{"formula": "Ba7Cl2F12", "sg": "P-6, #174", "xc": "r2SCAN", "hole self-trapping energy [eV]": 1.12, "self-trapped hole level depth [eV]": 3.54, "activation energy for hole hopping [eV]": 0.43}
{"formula": "BaSr2(O2)3", "sg": "C2/m, #12", "xc": "r2SCAN", "hole self-trapping energy [eV]": 1.04, "self-trapped hole level depth [eV]": 2.43}
{"formula": "Rb2TeO4", "sg": "C2/m, #12", "xc": "r2SCAN", "hole self-trapping energy [eV]": 0.95, "self-trapped hole level depth [eV]": 2.58}
{"formula": "double perovskite Ba2MgWO6", "sg": "Fm-3m, #225", "xc": "r2SCAN", "hole self-trapping energy [eV]": 0.46, "self-trapped hole level depth [eV]": 1.61}
{"formula": "Rb9Ca5GaBr10F10", "sg": "I4, #79", "xc": "r²SCAN+rVV10", "hole self-trapping energy [eV]": 1.31, "self-trapped hole level depth [eV]": 2.62}
{"formula": "H2SiCO", "sg": "P-62m, #189", "xc": "r²SCAN+rVV10", "remark": "no self-trapped carrier was found", "hole self-trapping energy [eV]": 0.00}
{"formula": "MgB12H12", "sg": "R-3, #148", "xc": "r²SCAN+rVV10", "hole self-trapping energy [eV]": 0.38, "self-trapped hole level depth [eV]": 1.05}
{"formula": "Rb4CdW2O6F6", "sg": "R-3m, #166", "xc": "r²SCAN+rVV10", "hole self-trapping energy [eV]": 0.89, "self-trapped hole level depth [eV]": 2.39}
{"formula": "Ba6Al12O23(O2)", "sg": "C2, #5", "xc": "r2SCAN", "hole self-trapping energy [eV]": 1.38, "self-trapped hole level depth [eV]": 3.04}
{"formula": "Zn7AlOF15", "sg": "Pmm2, #25", "xc": "r²SCAN+rVV10", "hole self-trapping energy [eV]": 1.42, "self-trapped hole level depth [eV]": 2.94}
{"formula": "Li2Mg2O3", "sg": "R-3m, #166", "xc": "r2SCAN", "hole self-trapping energy [eV]": 0.48, "self-trapped hole level depth [eV]": 1.60}
{"formula": "AgBO2", "sg": "Cc, #9", "xc": "r2SCAN", "remark": "no self-trapped carrier was found", "hole self-trapping energy [eV]": 0.00}
{"formula": "CuGaCl4", "sg": "I-4", "xc": "r2SCAN", "hole self-trapping energy [eV]": 0.32, "self-trapped hole level depth [eV]": 0.76}
{"formula": "Mg5Zn11O(OH)15F15", "sg": "P1", "xc": "r2SCAN", "hole self-trapping energy [eV]": 1.22, "self-trapped hole level depth [eV]": 2.33}
{"formula": "orthorhombic SrHfO3", "sg": "Pnma, #62", "xc": "r2SCAN", "hole self-trapping energy [eV]": 0.55, "self-trapped hole level depth [eV]": 1.62}
{"formula": "BeB12H12", "sg": "C2/c, #15", "xc": "r²SCAN+rVV10", "hole self-trapping energy [eV]": 0.41, "self-trapped hole level depth [eV]": 1.61}
{"formula": "NaSc8(NH)(NH2)3F20", "sg": "Pm, #6", "xc": "r2SCAN", "hole self-trapping energy [eV]": 1.52, "self-trapped hole level depth [eV]": 3.02}
{"formula": "Rb2GeBr4", "sg": "P21/m, #11", "xc": "r2SCAN", "hole self-trapping energy [eV]": 0.93, "self-trapped hole level depth [eV]": 2.17}
{"formula": "V2O4(SeO3)", "sg": "P212121, #19", "xc": "r2SCAN", "hole self-trapping energy [eV]": 1.09, "self-trapped hole level depth [eV]": 2.69}
{"formula": "Cs8(SH)4(SeH)3F", "sg": "Pm, #6", "xc": "r²SCAN+rVV10", "hole self-trapping energy [eV]": 0.90, "self-trapped hole level depth [eV]": 1.62}
{"formula": "Ga2O3", "sg": "Ia-3", "xc": "r2SCAN", "hole self-trapping energy [eV]": 0.73, "self-trapped hole level depth [eV]": 2.23}
{"formula": "calcite-type MgCO3", "xc": "r2SCAN", "hole self-trapping energy [eV]": 0.87, "self-trapped hole level depth [eV]": 2.18}
{"formula": "Li5Ga4Al11O10N10", "sg": "Pmc21, #26", "xc": "r2SCAN", "remark": "no self-trapped carrier was found", "hole self-trapping energy [eV]": 0.00}
{"formula": "RbNaGe2O5", "sg": "P21/c, #14", "xc": "r2SCAN", "hole self-trapping energy [eV]": 1.19, "self-trapped hole level depth [eV]": 2.59}